Calculations on Cu3Au-type Ir3Pa with DFT (r2SCAN) yield a G of 138 GPa and a Young modulus of 356 GPa.